| crystal | symmetry | system | theory | remark | result |
|---|---|---|---|---|---|
| amorphous In-Ga mixed oxide with a molar In-to-Ga ratio of 1:5 | - | In atom (bonded to 6 O; 3.06 Å from the defect) at interstitial H (charge -1; as H on metal; nearest metals Ga at 1.7 Å, In at 2.3 Å, Ga at 2.5 Å, In at 2.8 Å and In at 3.1 Å) | r2SCAN | such values missed their lab check, which had only other elements; a learned potential made the glass; usually not the lowest form at this charge | ¹¹⁵In quadrupole coupling C_Q (eQV_zz/h) -156 MHz; asymmetry ηQ of the quadrupole coupling tensor 0.87 |
| isolated neutral K–K diatomic system | - | lowest potential curve found, separated-atom asymptote set to zero | scalar-relativistic MP2 | not checked against measurements | V(r = 0.5 Å) 843.2 eV; V(r = 0.6 Å) 518.4 eV; V(r = 0.7 Å) 338.3 eV; V(r = 0.8 Å) 219.9 eV; V(r = 0.9 Å) 142.9 eV; V(r = 1 Å) 97.12 eV |
| reaction Ti(C6H6)2* → Ti(cyclo[CCHCHCHCHCH])(C6H6)* + H* on Si-terminated C49-TiSi2(021) (axes a < c < b) | - | - | RPBE//rev-vdW-DF2 | the reactant is unbound in this method, so this means little | ETS − EIS, with the adsorbed reactant as initial state 1.11 eV |
| low-density a-InGaZnO4 model with ρ = 5.53 g·cm⁻³ | - | Ga atom (neighbours O at 1.88, 1.89, 1.92, 1.95 and 2.00 Å; nearest metal In at 2.90 Å), no defects, quench #3 | LAK ΔSCF on r2SCAN geometries | not checked against measurements; a learned potential made the glass | Ga 2p core-level shift (CLS) from the mean Ga binding energy in the pristine film 0.18 eV |
| gas-phase reaction AlH2(NH2) → AlH + NH3 | - | - | ωB97M(2)//PBE0-D3(BJ) | not checked against measurements; the program warned about an electronic state | ΔH^‡(298 K), single step 306.4 kJ mol⁻¹ |
| zincblende Al0.75Sc0.25N containing substitutional Zn (8.33 at.%, cation basis) and O (8.33 at.%, anion basis) | - | zero pressure, one Al32Sc12Zn4N44O4 SQS | LDA | not checked against measurements | lattice constant a 4.468 Å |
| the reaction Ir(EtCp)(chd)* → Ir(cyclo[CH2CHCHCHCHCH])(EtCp)* + H* on Ir(111) precovered with 7.4 O per nm² | - | 1.61 nm² cell, chd: 1,3-cyclohexadiene | RPBE//rev-vdW-DF2 | includes a transfer of charge that depends on the cell, and is probably overstated; an adsorbed state may be short-lived; the reactant is unbound in this method, so this means little | ETS − EIS, with the adsorbed reactant as initial state 0.70 eV |
| non-crystalline In–Ga–Zn oxide with [In]:[Ga]:[Zn] = 2:1:2 | - | Zn atom (bonded to 4 O at 1.93 to 2.10 Å), no defects, quench #2 | r2SCAN | such values missed their lab check; a learned potential made the glass | nuclear quadrupole coupling constant C_Q of ⁶⁷Zn -16.8 MHz; asymmetry ηQ of the quadrupole coupling tensor 0.72 |
| α-Al2O3 | R-3c | C on O's site, charge -2, atom: O with 3 Al at 1.77 to 1.85 Å, 2.1 Å from the defect | r2SCAN | - | ground-state partial charge on oxygen from Bader analysis -1.65 e; change in O Bader charge relative to the perfect crystal 0.02 e |
| Mg-substituted polar orthorhombic Hf0.5Zr0.5O2 with Mg on 6.25% of cation sites and 3.12% of the O sites vacant to compensate it | - | no applied stress, one quasirandom Hf15Zr15Mg2O62 supercell, lowest-energy route found for polarity inversion of 32 f.u., path unconstrained | r2SCAN | not checked against measurements | activation barrier for ferroelectric switching 25.9 meV per formula unit |
| vacancy-compensated Sr-doped HfO2 in the antipolar Pbca structure, 3.12% Sr on cation sites, 1.56% V_O on O sites | - | coherent with the (001) plane of the polar phase at -2% biaxial strain, in its own most stable orientation, one SQS supercell (Hf31SrO63) | r2SCAN+rVV10 | - | mean atomic charge of Sr from Bader analysis 1.60 e; mean atomic charge of Hf from Bader analysis 2.72 e; mean atomic charge of O from Bader analysis -1.37 e |
| clean, 2×1-reconstructed (001) face of silicon | - | band of the bend of SiH bonded to Ge and two Si (2 modes per cell) at the reacting site after the step Si2H6(g) → Si2H5* + H* (at the two atoms of one dimer (bare Si and bare Ge)), 2.4 nm² surface cell | rev-vdW-DF2 | the product may have lower forms | intensity-weighted average harmonic wavenumber 591 1/cm |